{"formula": "C18H12Cl2N2O4", "sg": "P-1", "xc": "DFT-HSE06", "calculated direct gap E_g^dir [eV]": 1.82, "calculated band gap in the presence of spin-orbit coupling [eV]": 1.71}
{"formula": "calcium pyrotantalate (Ca2Ta2O7)", "sg": "Cmc21", "xc": "DFT-HSE06", "calculated direct gap E_g^dir [eV]": 4.72, "calculated band gap in the presence of spin-orbit coupling [eV]": 4.57, "calculated E_g^dir (with SOC) [eV]": 4.70}
{"formula": "LiNbO2F2", "sg": "P21/c", "xc": "DFT-HSE06", "calculated direct gap E_g^dir [eV]": 5.18, "calculated band gap in the presence of spin-orbit coupling [eV]": 5.09}
{"formula": "CePu4O10", "sg": "I4/mmm", "xc": "DFT-r2SCAN", "calculated direct gap E_g^dir [eV]": 1.00, "calculated band gap in the presence of spin-orbit coupling [eV]": 0.78}
{"formula": "C3H4KN3O4", "sg": "C2/m", "xc": "DFT-HSE06", "calculated direct gap E_g^dir [eV]": 6.05, "calculated band gap in the presence of spin-orbit coupling [eV]": 5.97}
{"formula": "SrB2O4", "sg": "Cccm", "xc": "DFT-r2SCAN", "calculated direct gap E_g^dir [eV]": 5.59}
{"formula": "BeAl2SiN4", "sg": "I-42m", "xc": "DFT-HSE06", "calculated direct gap E_g^dir [eV]": 4.69, "calculated band gap in the presence of spin-orbit coupling [eV]": 4.68}
{"formula": "lithium scandium bromide (Li3ScBr6)", "sg": "C2", "xc": "r2SCAN+rVV10", "calculated direct gap E_g^dir [eV]": 3.57}
{"formula": "K2HgNpS4", "sg": "P2/m", "xc": "DFT-HSE06", "calculated direct gap E_g^dir [eV]": 1.99}
{"formula": "Ag2PO4", "sg": "P-1", "xc": "DFT-HSE06", "calculated direct gap E_g^dir [eV]": 0.80}
{"formula": "Ba2NAt", "sg": "R-3m", "xc": "DFT-HSE06", "calculated direct gap E_g^dir [eV]": 1.96, "calculated band gap in the presence of spin-orbit coupling [eV]": 1.95, "calculated E_g^dir (with SOC) [eV]": 1.95}
{"formula": "AgCoS2", "sg": "R-3m", "xc": "DFT-r2SCAN", "calculated direct gap E_g^dir [eV]": 1.23}
{"formula": "Ba3YU2O9", "sg": "Cm", "xc": "r2SCAN+U", "calculated direct gap E_g^dir [eV]": 1.29, "calculated band gap in the presence of spin-orbit coupling [eV]": 0.97}
{"formula": "K2HgUCl6", "sg": "R3", "xc": "DFT-HSE06", "calculated direct gap E_g^dir [eV]": 2.98}
{"formula": "C17H14Cl2N2O2", "sg": "P-1", "xc": "DFT-HSE06", "calculated direct gap E_g^dir [eV]": 2.17, "calculated band gap in the presence of spin-orbit coupling [eV]": 2.02}
{"formula": "Ba3NiSb2O9", "sg": "P-3m1", "xc": "DFT-HSE06", "calculated direct gap E_g^dir [eV]": 2.15, "calculated band gap in the presence of spin-orbit coupling [eV]": 2.08}